Computed values

hexagonal KGeSb (P6_3mc, no. 186) by PET-OMAD-S (machine-learned potential) (remark: without LO-TO splitting) → maximum zone-center phonon frequency (no LO-TO splitting) 212 cm⁻¹
tetragonal MgInBr2Cl (P4/mmm, no. 123), uniaxial strain ε = +3% along [110] by revM11 → calculated VBM–CBM gap 8.29 eV
rutile-type RuO2, uniaxial strain ε = +0.5% along [100] by HSE12s → DOS near E_F (about ±0.2 eV) 0.128 states/eV per atom, total energy per atom referenced to zero strain 0.122 meV/atom, tension-positive uniaxial stress 0.783 GPa
hexagonal rubidium yttrium indium sulfide RbY2InS4 (P-6m2, no. 187) by r²SCAN → cell length a 4.021 Å, cell length c 15.17 Å, ρ_calc 3.959 g/cm³, mean nearest-neighbour distance 2.887 Å, shortest Y–X distance (X in the first shell) 2.760 Å, longest Y bond length in the first coordination shell 2.760 Å
cubic cobalt silicide Co3Si (Pm-3m, no. 221), (111) biaxial strain, ε = +1.5% by HISS → DOS near E_F (about ±0.2 eV) 0.148 states/eV per atom, near-E_F spin polarization 74.53 %, largest atomic spin magnetic moment 1.728 Bohr magnetons, total energy per atom referenced to zero strain 5.975 meV/atom, mean in-plane stress σ_∥ (positive = tensile) 5.335 GPa
rhombohedral ordered In0.5Al0.5N (R3m, no. 160), (10-10) biaxial strain, ε = +0.8% by r²SCAN → lowest ω_opt(Γ) (< 0 if imaginary) 143.5 cm⁻¹, average lattice thermal conductivity at 300 K 78.43 W m⁻¹ K⁻¹, phonon thermal conductivity perpendicular to the c-axis at 300 K 86.19 W m⁻¹ K⁻¹, c-axis κ_lat at 300 K 62.89 W m⁻¹ K⁻¹, average lattice thermal conductivity of the isotopically pure crystal at 300 K 79.27 W m⁻¹ K⁻¹
hexagonal ordered GaTe0.5S0.5 (P6_3mc, no. 186), (0001) biaxial strain, ε = +1.6% by r2SCAN+D3(BJ) → total energy per atom referenced to zero strain 4.441 meV/atom, mean in-plane stress σ_∥ (positive = tensile) 1.669 GPa
PtZn (P4/nmm) by HSE06 → DOS near E_F (about ±0.2 eV) 0.299 states/eV per atom, average Fermi velocity 7.447 10⁵ m/s
monoclinic ordered ZrS0.5SeTe0.5 (Cm, no. 8), uniaxial strain ε = -1% along [010] by GAM → calculated VBM–CBM gap 0.00 eV
rhombohedral Mg6SeTe5 (R3, no. 146) by PBEsol+D3(BJ) (remark: doubtful: it includes the strain energy of another functional's geometry) → ΔE_f -0.81 eV/atom
PbCdSnS3 (P3m1) by CAM-B3LYP (remark: doubtful: it relaxed to a cell whose proportions differ from the given one's by over 8%) → V/N 26.8 Å³/atom
Ag2In2TeS3 (C2), on the lattice of Ag2Ga2TeS3 by HSE12s → calculated VBM–CBM gap 1.61 eV